{"formula": "AgAlSTe", "sg": "I212121", "case": "(101)-oriented surface, terminated by Ag over S, from the bulk band edges", "xc": "DFT-HSE06", "E_vac − E_CBM [eV]": 4.0}
{"formula": "hexagonal Al2BaO4", "sg": "P63", "case": "(0001)-oriented surface, terminated by Ba3O3 over BaO, from the bulk band edges", "xc": "DFT-r2SCAN", "E_vac − E_CBM [eV]": 0.2}
{"formula": "MgNiO3", "sg": "R-3", "case": "(0001)-oriented surface, terminated by Mg over 3 O, from the bulk band edges", "xc": "r2SCAN+U", "E_vac − E_CBM [eV]": 6.5}
{"formula": "F6Li2Nb", "sg": "P-31m", "case": "(10-10)-oriented surface, terminated by LiF2 over NbF2, from the bulk band edges", "xc": "DFT-HSE06", "E_vac − E_CBM [eV]": 2.7}
{"formula": "K4(H6TeO6)(P4O12)·2H2O", "sg": "C2/c", "case": "(11-1)-oriented surface, terminated by H (out of HOP) over O (out of KH2O), O (out of TeO2), KH2 (out of KH2O), 2 O (out of HO3), OP (out of HOP), half a plane of H, H, K (out of KHO) and O, from the bulk band edges", "xc": "DFT-r2SCAN", "E_vac − E_CBM [eV]": 2.5}
{"formula": "BaO8Si2U", "sg": "Cmcm", "case": "(010)-oriented surface, terminated by O over Ba, from the bulk band edges", "xc": "DFT-HSE06", "E_vac − E_CBM [eV]": 3.1}
{"formula": "Ag2BeSnS4", "sg": "I-42m", "case": "(103) surface, ending in Ag over S, from the bulk band edges", "xc": "DFT-r2SCAN", "E_vac − E_CBM [eV]": 4.8}
{"formula": "BiLaNi", "sg": "F-43m", "case": "(110)-oriented surface, terminated by BiLaNi over BiLaNi, from the bulk band edges", "xc": "DFT-r2SCAN", "E_vac − E_CBM [eV]": 3.0}
{"formula": "Nb2RuPtSn2", "sg": "I-42d", "case": "(101) surface, ending in half a plane of Pt over NbSn and Pt, from the bulk band edges", "xc": "DFT-HSE06", "E_vac − E_CBM [eV]": 3.7}
{"formula": "Ba2Bi2OSr2", "sg": "I4/mmm", "case": "(001)-oriented surface, terminated by Ba over Bi, from the bulk band edges", "xc": "r2SCAN+rVV10", "E_vac − E_CBM [eV]": 2.4}
{"formula": "stannite CdCu2S4Sn", "case": "(102)-oriented surface, terminated by 2 S over Cu2CdSn, from the bulk band edges", "xc": "DFT-HSE06", "E_vac − E_CBM [eV]": 4.7}
{"formula": "Al6O11Sr2", "sg": "Pnnm", "case": "(010)-oriented surface, terminated by O over Al2O2, from the bulk band edges", "xc": "DFT-r2SCAN", "E_vac − E_CBM [eV]": 1.7}